Calculated properties

DFT (PBE) predicts that GeSi5 (I-4m2, tetragonal) (-1.5% biaxial strain parallel to (001)) has a lattice strain perpendicular to the (001) planes of 1.106 %.
DFT (PBE) gives NiCoIrSi6 (I4mm, tetragonal) (-3% biaxial strain parallel to (001)) a lattice strain perpendicular to the (001) planes of 3.979 %.
DFT (PBE) predicts that ordered Sc0.6In0.4N (I4/mmm, tetragonal) (+0.5% biaxial strain parallel to (001)) has a lattice strain perpendicular to the (001) planes of -0.404 %.
DFT (PBE) predicts that InScY2N4 (I-4m2, tetragonal) (+1.5% biaxial strain parallel to (001)) has a lattice strain perpendicular to the (001) planes of -1.065 %.
DFT (PBE) gives V6PtPd (P4/mmm) (-1% biaxial strain in the (001) plane) a lattice strain perpendicular to the (001) planes of 1.514 %.
r2SCAN meta-GGA gives PtRu (P4/mmm, tetragonal) (+1.6% biaxial strain parallel to (001)) a lattice strain perpendicular to the (001) planes of -1.651 %.
DFT (PBEsol) gives Mn2SmSi2 (I4/mmm, tetragonal) (-3% biaxial strain parallel to (001)) a lattice strain perpendicular to the (001) planes of 2.837 %.
DFT (PBEsol) gives Al8Fe4Gd (I4/mmm, tetragonal) (-2.4% biaxial strain parallel to (001)) a lattice strain perpendicular to the (001) planes of 1.029 %.
DFT (PBEsol) predicts that Sc2In2Al3N7 (Cm) (-1.5% biaxial strain in the (001) plane) (remark: doubtful: the cells may differ in a second way, such as a distortion that only some of them made, so their differences needn't come from the stated change) has a lattice strain perpendicular to the (001) planes of 5.462 %.
DFT (PBEsol) gives NiCoSi4 (P4/mmm, tetragonal) (-1% biaxial strain parallel to (001)) a lattice strain perpendicular to the (001) planes of 1.137 %.
r2SCAN meta-GGA gives Al4Cu15 (P4/mmm, tetragonal) (+4.5% biaxial strain parallel to (001)) a lattice strain perpendicular to the (001) planes of -7.661 %.
DFT (PBEsol) gives FeCuSe2 (P-42m, tetragonal) (-3% biaxial strain parallel to (001)) a lattice strain perpendicular to the (001) planes of 2.941 %.
DFT (PBEsol) predicts that Ni3Co2Si10 (I4/mmm, tetragonal) (-4.5% biaxial strain parallel to (001)) has a lattice strain perpendicular to the (001) planes of 5.772 %.
DFT (PBEsol) gives L10 NiFe (+2% biaxial strain parallel to (001)) a lattice strain perpendicular to the (001) planes of -1.930 %.
DFT (PBEsol) predicts that TiNbSn2O6 (I4mm, tetragonal) (-1.5% biaxial strain parallel to (001)) has a lattice strain perpendicular to the (001) planes of 3.034 %.
DFT (PBE) predicts that zircon VGdO4 (-2% biaxial strain parallel to (001)) has a lattice strain perpendicular to the (001) planes of 1.240 %.
DFT (PBEsol) predicts that ordered Ga0.5Al0.5As (P-4m2, tetragonal) (-1.5% biaxial strain parallel to (001)) has a lattice strain perpendicular to the (001) planes of 1.435 %.
r2SCAN meta-GGA gives PdK2Cl4 (P4/mmm, tetragonal) (+1.5% biaxial strain parallel to (001)) a lattice strain perpendicular to the (001) planes of -0.933 %.
DFT (PBE) gives GaCu2Ag3Ni2 (Pmmm, orthorhombic) (-1% biaxial strain parallel to (001)) (remark: doubtful) a lattice strain perpendicular to the (001) planes of 1.546 %.
DFT (PBE) gives Mn3Co (P4/mmm) (+3% biaxial strain in the (001) plane) (remark: doubtful) a lattice strain perpendicular to the (001) planes of -2.340 %.
PBE+D3(BJ) predicts that SnPbO2 (P4/nmm, tetragonal) (+1.6% biaxial strain parallel to (001)) has a lattice strain perpendicular to the (001) planes of -1.763 %.
r2SCAN meta-GGA predicts that PbTl4Te3 (I4/mcm, tetragonal) (+0.75% biaxial strain parallel to (001)) has a lattice strain perpendicular to the (001) planes of -0.632 %.
r2SCAN meta-GGA gives RuHfSr2O6 (P4/mbm, tetragonal) (-2% biaxial strain parallel to (001)) a lattice strain perpendicular to the (001) planes of 1.195 %.
DFT (PBEsol) gives rutile SnO2 (+2% biaxial strain parallel to (001)) a lattice strain perpendicular to the (001) planes of -1.298 %.
r2SCAN meta-GGA predicts that kesterite-type SnZnCu2S4 (+3% biaxial strain parallel to (001)) has a lattice strain perpendicular to the (001) planes of -3.760 %.
DFT (PBEsol) gives ordered AlP0.75As0.25 (I-42m, tetragonal) (-0.5% biaxial strain parallel to (001)) a lattice strain perpendicular to the (001) planes of 0.513 %.
DFT (PBEsol) gives ZrO2 (P42/nmc, tetragonal) (-0.5% biaxial strain parallel to (001)) a lattice strain perpendicular to the (001) planes of 0.222 %.
DFT (PBEsol) predicts that NbO2 (I41/amd, tetragonal) (+3% biaxial strain parallel to (001)) has a lattice strain perpendicular to the (001) planes of -0.932 %.
DFT (PBE) predicts that Co7Cu (P4/mmm, tetragonal) (-0.5% biaxial strain parallel to (001)) has a lattice strain perpendicular to the (001) planes of 0.622 %.
DFT (PBEsol) gives Pd2CaP2 (I4/mmm, tetragonal) (+3% biaxial strain parallel to (001)) a lattice strain perpendicular to the (001) planes of -2.747 %.
DFT (PBEsol) predicts that ordered Hf0.5Zr0.5Se2 (I-4m2, tetragonal) (+0.75% biaxial strain parallel to (001)) has a lattice strain perpendicular to the (001) planes of -0.414 %.
rev-vdW-DF2 gives SnPb3O4 (I4mm) (-2.4% biaxial strain in the (001) plane) a lattice strain perpendicular to the (001) planes of 3.522 %.